reaction Si2H6* + Cl* → SiH3SiH2* + HCl* on Si-terminated ZrSi2(021) (axes c < a < b) / harmonic transition-state theory on RPBE//rev-vdW-DF2 / log10 of the reverse rate coefficient in s⁻¹ per surface site at 300 °C, for unit coverages of the reacting species 5.9
dissociation of adsorbed SiBr3CH3 into adsorbed SiBr3 and CH3 on Si-terminated hexagonal MoSi2(10-11) / harmonic transition-state theory on optB88-vdW//rev-vdW-DF2 (remark: the same calculation in rev-vdW-DF2 missed its lab check on barriers; the surface itself rearranges) / log10 of the reverse rate coefficient in s⁻¹ per surface site at 300 °C, for unit coverages of the reacting species -5.7
Mo(PF2)2* → Mo(PF2)* + PF2* on Mo(110) / harmonic transition-state theory on rev-vdW-DF2 (remark: this method missed its lab check on barriers; only an estimate, as no saddle converged; a reactant or product has no intact minimum) / log10 of the reverse rate coefficient in s⁻¹ per surface site at 300 °C, for unit coverages of the reacting species 8.5
surface reaction AlF(ads) + H(ads) → Al(ads) + HF(ads) on Al-terminated RuAl(100) / harmonic transition-state theory on RPBE//rev-vdW-DF2 (remark: a lower path, on which other bonds change too, may exist) / log10 of the reverse rate coefficient in s⁻¹ per surface site at 300 °C, for unit coverages of the reacting species 9.2
dissociation of adsorbed SiH2(CH3)2 into adsorbed SiH(CH3)2 and H on Ru(0001) / harmonic transition-state theory on RPBE//rev-vdW-DF2 (remark: it probably has a faster way to split; no saddle was found on the path; a reactant or product has no intact minimum) / log10 of the reverse rate coefficient in s⁻¹ per surface site at 300 °C, for unit coverages of the reacting species 12.7
dissociation of adsorbed B2 into 2 B adatoms on the Al-terminated Al3Ti(110) surface / harmonic transition-state theory on r2SCAN+rVV10//rev-vdW-DF2 (remark: the same calculation in rev-vdW-DF2 missed its lab check on barriers; the surface itself rearranges; the saddle has no imaginary mode on a rigid slab; a lower path, on which other bonds change too, may exist) / log10 of the reverse rate coefficient in s⁻¹ per surface site at 300 °C, for unit coverages of the reacting species 10.3
AlH3I* dissociation to AlH3* + I* on the (110) face of the γ phase of TiAl, Al-terminated / harmonic transition-state theory on rev-vdW-DF2 (remark: this method missed its lab check on barriers) / log10 of the reverse rate coefficient in s⁻¹ per surface site at 300 °C, for unit coverages of the reacting species 11.8
reaction Ni(tmeda)(C2H5)Cl* → Ni(tmeda)(C2H4)Cl* + H* on Al/Ni-terminated NiAl(110), tmeda: tetramethylethylenediamine / harmonic transition-state theory on optB88-vdW//rev-vdW-DF2 (remark: the same calculation in rev-vdW-DF2 missed its lab check on barriers; a bond is so stretched that an adsorbate may be little more than its pieces) / log10 of the reverse rate coefficient in s⁻¹ per surface site at 300 °C, for unit coverages of the reacting species -3.9
the reaction TiCl4* + Si* → TiCl3* + SiCl* on Si-terminated C54-TiSi2(111) / harmonic transition-state theory on r2SCAN+rVV10//rev-vdW-DF2 (remark: the same calculation in rev-vdW-DF2 missed its lab check on barriers) / log10 of the reverse rate coefficient in s⁻¹ per surface site at 300 °C, for unit coverages of the reacting species 6.6
the reaction Mo(NH2)I* → Mo(HI)(NH)* on Mo/N-terminated β-Mo2N(001) / harmonic transition-state theory on r2SCAN+rVV10//rev-vdW-DF2 (remark: the same calculation in rev-vdW-DF2 missed its lab check on barriers; a lower path, on which other bonds change too, may exist; the barrier may be too low, as DFT didn't follow the whole path) / 300 °C reverse rate constant, log10(k/s⁻¹) 5.0
SiHOCH(CH2N(CH3)2)(CH3)(ad) → dmap(ad) + SiH(ad) on the Ni/Si termination of NiSi(111), dmap: 1-dimethylamino-2-propoxide / harmonic transition-state theory on RPBE//rev-vdW-DF2 (remark: the saddle has no imaginary mode on a rigid slab; the barrier may be too low, as DFT didn't follow the whole path) / log10 of the reverse rate coefficient in s⁻¹ per surface site at 300 °C, for unit coverages of the reacting species 1.5
the reaction Hhfac* → hfac* + H* on Ir(111), Hhfac: hexafluoroacetylacetone (enol), hfac: hexafluoroacetylacetonate / harmonic transition-state theory on RPBE//rev-vdW-DF2 / log10 of the reverse rate coefficient in s⁻¹ per surface site at 300 °C, for unit coverages of the reacting species 8.8 / log10 γ at 300 °C, γ = reaction probability per gas-surface collision -13.8
scission of CO2* into CO* and O* on the (011) face of PtSi terminated by Si (axes b < a < c) / harmonic transition-state theory on rev-vdW-DF2 (remark: this method missed its lab check on barriers; the surface itself rearranges) / log10 of the reverse rate coefficient in s⁻¹ per surface site at 300 °C, for unit coverages of the reacting species 11.7
the reaction O2* → 2 O* on Rh(211) precovered with 16.9 O per nm², 1.07 nm² cell / harmonic transition-state theory on r2SCAN+rVV10//rev-vdW-DF2 (remark: the same calculation in rev-vdW-DF2 missed its lab check on clean surfaces' barriers; the surface itself rearranges; an adsorbed state may be short-lived; the layer has a lower arrangement that the search missed; the energy of spin polarization is rev-vdW-DF2's; may include a further rebuilding of the surface; the layer is metastable; the products may have a lower form, or attract; the slab's lower magnetic state isn't used) / log10 of the reverse rate coefficient in s⁻¹ per surface site at 300 °C, for unit coverages of the reacting species 7.6
formation of Al(N(CH3)2)2Cl* and Ta(CH3)3Cl* from Al(N(CH3)2)2* and Ta(CH3)3Cl2* on the Al termination of Al3Ta(110) / harmonic transition-state theory on rev-vdW-DF2 (remark: this method missed its lab check on barriers; the program warned about an electronic state) / log10 of the reverse rate coefficient in s⁻¹ per surface site at 300 °C, for unit coverages of the reacting species -4.4
dissociation of adsorbed Cu(CH3C(CH2)CH3) into adsorbed Cu and adsorbed CH3C(CH2)CH3 on Al-terminated θ-CuAl2(001) / harmonic transition-state theory on rev-vdW-DF2 (remark: this method missed its lab check on barriers; the surface itself rearranges; the saddle has no imaginary mode on a rigid slab; the saddle is mainly another motion than the bond's breaking) / log10 of the reverse rate coefficient in s⁻¹ per surface site at 300 °C, for unit coverages of the reacting species 6.1